{"compound": "V3PuO9", "space_group": "No. 15", "method": "r²SCAN+U", "mean Pu Bader volume [Å^3]": 19.0, "mean V Bader volume [Å^3]": 7.8, "mean O Bader volume [Å^3]": 19.6}
{"compound": "NpPb2TeO8", "space_group": "No. 14", "method": "DFT-r2SCAN", "mean Pb Bader volume [Å^3]": 21.8, "mean Np Bader volume [Å^3]": 14.4, "mean Te Bader volume [Å^3]": 8.6, "mean O Bader volume [Å^3]": 13.9}
{"compound": "DyPtIn", "space_group": "P-62m", "method": "DFT-r2SCAN", "mean Dy Bader volume [Å^3]": 16.5, "mean Pt Bader volume [Å^3]": 27.0, "mean In Bader volume [Å^3]": 20.9}
{"compound": "Al2PtLi2", "space_group": "No. 166", "method": "DFT-r2SCAN", "mean Li Bader volume [Å^3]": 3.4, "mean Pt Bader volume [Å^3]": 40.0, "mean Al Bader volume [Å^3]": 12.4}